| formula | case | method | remark | result |
|---|---|---|---|---|
| Gd substituting for Hf paired with an O vacancy at the 180° domain wall on (010) in polar orthorhombic (Pca2₁) Hf0.5Zr0.5O2 | with the tetragonal pattern reversed and the polar layers in register, which is locally Pbca, cations ordered in planes that alternate along c, charge +1, defect at (0, 0, 0) and (0.25, -0.25, -0.25) of the non-polar parent's cell, 3-fold O site, one defect per 53 Å² of wall | PBEsol on r2SCAN+rVV10 geometries | not checked against measurements; the defect partly reverses its neighbours; the defect changes its form as the wall passes; a layer can be half reversed, so the wall's places are only nominal; the defect's form is only metastable; uncorrected for its images' field, which can attract the wall | binding energy to the wall (positive if they attract) -0.054 eV |
| Nb in place of Ga at the 180° domain wall on (10-10) in wurtzite GaN | the zigzag inversion boundary IDB*, charge +2, one defect per 99 Å² of wall | PBEsol on r2SCAN+rVV10 geometries | not checked against measurements; uncorrected for its images' field, which can attract the wall | binding energy to the wall (positive if they attract) 0.200 eV; size of its energy difference between the two domains 0.000 eV |
| Ca in place of Ba at the 180° domain wall on (100) in tetragonal BaTiO3 | with a and b clamped to SrTiO3, charge 0, defect at (0, 0, 0) of the non-polar parent's cell, one defect per 65 Å² of wall | PBEsol on r2SCAN+rVV10 geometries | not checked against measurements; the defect partly reverses its neighbours | binding energy to the wall (positive if they attract) 0.001 eV; size of its energy difference between the two domains 0.000 eV |
| La in place of Hf paired with a vacancy of O at the 180° domain wall on (100) in polar orthorhombic (Pca21) HfO2 | with the tetragonal pattern kept and the polar layers in register, charge +1, defect at (0, 0, 0) and (0.25, -0.25, -0.25) of the non-polar parent's cell, 3-fold O site, one defect per 51 Å² of wall | HSE06 on r2SCAN+rVV10 geometries | not checked against measurements; the wall slides freely from some places; the fixed cell favours places midway through a step; the wall is held partway through a step, so it depends on the defects' spacing; uncorrected for its images' field, which can attract the wall | binding energy to the wall (positive if they attract) 0.095 eV |
| 180° domain wall on (100) in tetragonal PbTiO3 containing an O vacancy | film lattice parameters a and b pinned to SrTiO3, defect charge +2, on site (0, 0.5, 0.5) of the non-polar prototype cell, one defect in every 65 Å² of wall plane | HSE06 on r2SCAN+rVV10 geometries | not checked against measurements; uncorrected for its images' field, which can attract the wall | binding energy to the wall (positive if they attract) 0.341 eV; size of its energy difference between the two domains 0.002 eV |
| N(O) substitutional point defect at the 180° domain wall with (100) wall plane in FE orthorhombic Pca2_1 HfO2 | with the tetragonal pattern reversed and the polar layers in register, charge -1, defect at (0.25, 0.75, 0.25) of the non-polar parent's cell, 3-fold O site, one defect per 51 Å² of wall | r2SCAN+rVV10 | not checked against measurements; uncorrected for its images' field, which can attract the wall | binding energy to the wall (positive if they attract) 0.064 eV; size of its energy difference between the two domains 0.001 eV |
| Mg_Al + O_N complex at the (11-20)-plane 180° domain wall in wurtzite AlN | armchair-type inversion boundary, defect complex of charge 0 at fractional coordinates (0.333, 0.667, 0) and (0.333, 0.667, -0.5) of the nonpolar parent phase, one per 107 Å² of wall | HSE06 on r2SCAN+rVV10 geometries | not checked against measurements | binding energy to the wall (positive if they attract) 0.077 eV; size of its energy difference between the two domains 0.517 eV |
| Si(Hf) substitutional point defect at the 180° domain wall with (010) wall plane in FE orthorhombic Pca2_1 Hf0.5Zr0.5O2 | with the tetragonal pattern kept and the polar layers in register, cations ordered in planes that alternate along c, at -2% biaxial strain across the polar axis, charge 0, defect at (0, 0, 0) of the non-polar parent's cell, one defect per 53 Å² of wall | r2SCAN+rVV10 | not checked against measurements; the wall slides freely from some places | binding energy to the wall (positive if they attract) 0.803 eV |
| C-for-N substitution at the (21-30) 180° domain wall of wurtzite-structure AlN | IDB* domain wall, kink-to-kink distance 2½ cells, step carried by the kinks already present, charge state q = -1, planar defect density of 1 per 82 Å² of wall | LDA on r2SCAN+rVV10 geometries | not checked against measurements; uncorrected for its images' field, which can attract the wall | binding energy to the wall (positive if they attract) 0.010 eV; size of its energy difference between the two domains 0.000 eV |
| Zr(Hf) substitutional point defect at the 180° domain wall with (100) wall plane in FE orthorhombic Pca2_1 HfO2 | DW type: tetragonal pattern conserved with no polar-layer offset, charge: 0, defect position in nonpolar parent cell: (0.5, 0, 0.5), DW area per defect: 51 Å² | PBEsol on r2SCAN+rVV10 geometries | not checked against measurements; the fixed cell favours places midway through a step | binding energy to the wall (positive if they attract) 0.003 eV |
| Zr in place of Hf at the 180° domain wall on (010) in polar orthorhombic (Pca21) Hf0.5Zr0.5O2 | with the tetragonal pattern reversed and the polar layers in register, which is locally Pbca, cations ordered in planes that alternate along c, at +1% biaxial strain across the polar axis, charge 0, defect at (0, 0, 0) of the non-polar parent's cell, one defect per 53 Å² of wall | PBEsol on r2SCAN+rVV10 geometries | not checked against measurements | binding energy to the wall (positive if they attract) 0.001 eV; size of its energy difference between the two domains 0.000 eV |
| Al substituting for Hf paired with an O vacancy at the 180° domain wall on (010) in polar orthorhombic (Pca2₁) HfO2 | tetragonal mode unflipped at the wall, zero polar-layer shift, total defect charge +1, sites (0, 0, 0) and (0.25, -0.25, -0.25) of the nonpolar prototype cell, 3-fold O site, areal pair density 1/(53 Å²) | HSE06 on r2SCAN+rVV10 geometries | not checked against measurements; uncorrected for its images' field, which can attract the wall | binding energy to the wall (positive if they attract) 0.234 eV; size of its energy difference between the two domains 0.182 eV |
| N in place of O at the 180° domain wall on (010) in polar orthorhombic (Pca21) Hf0.5Zr0.5O2 | with the tetragonal pattern kept and the polar layers in register, cations ordered in planes that alternate along c, at -2% biaxial strain across the polar axis, charge -1, defect at (0.25, 0.75, 0.25) of the non-polar parent's cell, 3-fold O site, one defect per 53 Å² of wall | r2SCAN+rVV10 | not checked against measurements; the periodic cell distorts the wall's potential step; a lower state, in which the wall leaves or distant rows reverse, isn't counted; uncorrected for its images' field, which can attract the wall | binding energy to the wall (positive if they attract) 0.430 eV |
| an interstitial O at the 180° domain wall on (010) in polar orthorhombic (Pca21) HfO2 | with the tetragonal pattern reversed and the polar layers in register, which is locally Pbca, charge -2, defect at (0, 0, 0.5) of the non-polar parent's cell, one defect per 53 Å² of wall | LDA on r2SCAN+rVV10 geometries | not checked against measurements; the defect partly reverses its neighbours; the defect changes its form as the wall passes; a layer can be half reversed, so the wall's places are only nominal; the extra O can hold its layer partly reversed; uncorrected for its images' field, which can attract the wall | binding energy to the wall (positive if they attract) 0.017 eV |
| B_Al + O_N complex at the (10-10)-plane 180° domain wall in wurtzite AlN | m-plane IDB*, defect in the +1 charge state at (0.333, 0.667, 0) + (-0.333, 0.333, 0), nonpolar parent setting, areal density 1/(93 Å²) | r2SCAN on r2SCAN+rVV10 geometries | not checked against measurements; uncorrected for its images' field, which can attract the wall | binding energy to the wall (positive if they attract) 0.356 eV; size of its energy difference between the two domains 0.000 eV |
| a vacancy of N at the 180° domain wall on (21-30) in wurtzite AlN | an IDB* with a kink every 2½ cells, whose step moves those kinks, at +4% biaxial strain across the polar axis, charge +1, one defect per 83 Å² of wall | PBEsol on r2SCAN+rVV10 geometries | not checked against measurements; uncorrected for its images' field, which can attract the wall | binding energy to the wall (positive if they attract) 0.143 eV; size of its energy difference between the two domains 0.000 eV |
| vacant O site at the 180° domain wall lying in the (010) plane of the polar o-phase (Pca2₁) of ZrO2 | Pbca-like wall, tetragonal distortion reversed, polar layers in registry, charge state 0, defect at (0.25, 0.25, 0.25) in the nonpolar parent cell, 4-fold coordinated O site, one defect per 54 Å² of wall area | r2SCAN+rVV10 | not checked against measurements | binding energy to the wall (positive if they attract) 0.017 eV; size of its energy difference between the two domains 0.001 eV |
| Mg in place of Hf at the 180° domain wall on (010) in polar orthorhombic (Pca21) HfO2 | with the tetragonal pattern reversed and the polar layers in register, which is locally Pbca, charge -2, defect at (0, 0, 0) of the non-polar parent's cell, one defect per 53 Å² of wall | PBEsol on r2SCAN+rVV10 geometries | not checked against measurements; uncorrected for its images' field, which can attract the wall | binding energy to the wall (positive if they attract) 0.039 eV; size of its energy difference between the two domains 0.001 eV |
| H in place of O at the 180° domain wall on (010) in polar orthorhombic (Pca21) Hf0.5Zr0.5O2 | with the tetragonal pattern reversed and the polar layers in register, which is locally Pbca, cations ordered in planes that alternate along c, charge +1, defect at (0.25, 0.25, 0.25) of the non-polar parent's cell, 4-fold O site, one defect per 53 Å² of wall | r2SCAN on r2SCAN+rVV10 geometries | not checked against measurements; uncorrected for its images' field, which can attract the wall | binding energy to the wall (positive if they attract) -0.007 eV; size of its energy difference between the two domains 0.005 eV |
| Sc substituting for Hf paired with an O vacancy at the 180° domain wall on (010) in polar orthorhombic (Pca2₁) Hf0.5Zr0.5O2 | with the tetragonal pattern reversed and the polar layers in register, which is locally Pbca, cations ordered in planes that alternate along c, charge +1, defect at (0, 0, 0) and (0.25, -0.25, 0.25) of the non-polar parent's cell, 3-fold O site, one defect per 53 Å² of wall | HSE06 on r2SCAN+rVV10 geometries | not checked against measurements; uncorrected for its images' field, which can attract the wall | binding energy to the wall (positive if they attract) 0.003 eV; size of its energy difference between the two domains 0.001 eV |
| Ta(Zr) substitutional point defect at the 180° domain wall with (010) wall plane in FE orthorhombic Pca2_1 ZrO2 | tetragonal mode in antiphase across the wall, in-register polar layers (Pbca-like), +1 charge state, defect position (0, 0, 0) in nonpolar parent cell units, one defect every 54 Å² of wall | r2SCAN+rVV10 | not checked against measurements; uncorrected for its images' field, which can attract the wall | binding energy to the wall (positive if they attract) -0.005 eV; size of its energy difference between the two domains 0.001 eV |
| Be in place of Al at the 180° domain wall on (11-20) in wurtzite AlN | the armchair inversion boundary, charge -1, one defect per 107 Å² of wall | r2SCAN+rVV10 | not checked against measurements; uncorrected for its images' field, which can attract the wall | binding energy to the wall (positive if they attract) 0.127 eV; size of its energy difference between the two domains 0.000 eV |
| Si(Hf) substitutional point defect at the 180° domain wall with (100) wall plane in FE orthorhombic Pca2_1 HfO2 | DW type: tetragonal pattern conserved with no polar-layer offset, charge: 0, defect position in nonpolar parent cell: (0, 0, 0), DW area per defect: 51 Å² | PBEsol on r2SCAN+rVV10 geometries | not checked against measurements; the fixed cell favours places midway through a step; the wall is held partway through a step, so it depends on the defects' spacing | binding energy to the wall (positive if they attract) 0.560 eV |
| Fe-for-Al substitution at the (10-10) 180° domain wall of wurtzite-structure AlN | IDB*-type inversion domain wall (zigzag), defect in the 0 charge state, areal defect density 1/93 Å⁻² | LDA on r2SCAN+rVV10 geometries | not checked against measurements | binding energy to the wall (positive if they attract) 0.030 eV; size of its energy difference between the two domains 0.000 eV |